{"compound": "ruthenium (0001) bearing a complete H adlayer in the fcc positions", "system": "I atom (bonded to 3 Ru of the surface) of reacted SiI4 (split into I3Si (on Ru) and I (on Ru)), θ = 0.99 nm⁻²", "method": "PBEsol ΔSCF on r2SCAN+rVV10 geometries", "remark": "not checked against measurements; other products may be lower", "ΔBE(I 3d5/2) vs. I bonded to Si in SiI₄(g) (adsorbate-free surface work function Φ added) [eV]": -1.87}